Calculated properties

| formula | symmetry | case | expt. | theory | result |
|---|---|---|---|---|---|
| montroydite (HgO) | Pnma | -2.4% axial strain in the [010] direction | unstrained HgO (yellow, Pnma): refractive index = 2.37 | DD-r2SCANH | lowest photon energy hν with α ≥ 10 μm⁻¹ 3.613 eV; reflectance at 589 nm 17.57 %; refractive index at 589 nm 2.444; imaginary refractive index (589 nm) 0.000; refractive index at 193 nm 2.216; imaginary refractive index (193 nm) 1.294 |
| delafossite AgAlO2 | R-3m | +0.75% uniaxial strain along [11-20] | - | HLE16 | lowest photon energy hν with α ≥ 10 μm⁻¹ 3.744 eV; reflectance at 589 nm 12.41 %; refractive index at 589 nm 2.088; imaginary refractive index (589 nm) 0.000; refractive index at 193 nm 1.231; imaginary refractive index (193 nm) 1.024 |
| H8TiN2F6 | P-3m1 | at 3 gigapascals | - | rev-vdW-DF2 | lowest photon energy hν with α ≥ 10 μm⁻¹ 4.970 eV; reflectance at 589 nm 6.679 %; refractive index at 589 nm 1.697; imaginary refractive index (589 nm) 0.000; refractive index at 193 nm 1.329; imaginary refractive index (193 nm) 0.393 |
| ZrSnSi2O8 | I-4 | - | - | DFT (PBEsol) | lowest photon energy hν with α ≥ 10 μm⁻¹ 3.811 eV; reflectance at 589 nm 14.34 %; refractive index at 589 nm 2.219; imaginary refractive index (589 nm) 0.000; refractive index at 193 nm 2.497; imaginary refractive index (193 nm) 0.560 |
| BeHg3S4 | P-43m | - | - | DSH | lowest photon energy hν with α ≥ 10 μm⁻¹ 2.719 eV; reflectance at 589 nm 24.34 %; refractive index at 589 nm 2.917; imaginary refractive index (589 nm) 0.282; refractive index at 193 nm 2.725; imaginary refractive index (193 nm) 1.215 |
| HfS2 | P-6m2 | - | HfS2 (P-3m1): refractive index = 2.49 | HSE06+D3(BJ) | lowest photon energy hν with α ≥ 10 μm⁻¹ 2.090 eV; reflectance at 589 nm 26.64 %; refractive index at 193 nm 2.833; imaginary refractive index (193 nm) 1.796 |
| Sn2O3H2 | R-3 | - | - | r2SCAN+D3(BJ) | lowest photon energy hν with α ≥ 10 μm⁻¹ 3.692 eV; reflectance at 589 nm 12.95 %; refractive index at 589 nm 2.124; imaginary refractive index (589 nm) 0.011; refractive index at 193 nm 2.019; imaginary refractive index (193 nm) 0.891 |
| InHgGaF6 | P312 | - | - | DFT (PBEsol) | lowest photon energy hν with α ≥ 10 μm⁻¹ 1.970 eV; reflectance at 589 nm 23.08 %; refractive index at 589 nm 2.445; imaginary refractive index (589 nm) 0.920; refractive index at 193 nm 1.238; imaginary refractive index (193 nm) 0.999 |
| YLuN2 | P-3m1 | at 8 gigapascals | - | DFT (r2SCAN) | lowest photon energy hν with α ≥ 10 μm⁻¹ 1.137 eV; reflectance at 589 nm 26.00 %; refractive index at 589 nm 2.807; refractive index at 193 nm 2.462; imaginary refractive index (193 nm) 0.983 |
| BiSeCl | P21/m | - | - | r2SCAN+D3(BJ) | lowest photon energy hν with α ≥ 10 μm⁻¹ 2.844 eV; reflectance at 589 nm 27.97 %; refractive index at 589 nm 3.243; imaginary refractive index (589 nm) 0.087; refractive index at 193 nm 0.560; imaginary refractive index (193 nm) 1.856 |
| Sc2ZnGeO5 | P3m1 | - | - | r2SCAN+rVV10 | lowest photon energy hν with α ≥ 10 μm⁻¹ 2.978 eV; reflectance at 589 nm 19.19 %; refractive index at 589 nm 2.559; imaginary refractive index (589 nm) 0.000; refractive index at 193 nm 2.352; imaginary refractive index (193 nm) 1.236 |
| LaBiIn2O6 | Pmn21 | -1% biaxial strain in the (010) plane | - | DFT (PBEsol) | lowest photon energy hν with α ≥ 10 μm⁻¹ 3.352 eV; reflectance at 589 nm 19.50 %; refractive index at 589 nm 2.581; imaginary refractive index (589 nm) 0.000; refractive index at 193 nm 2.016; imaginary refractive index (193 nm) 1.475 |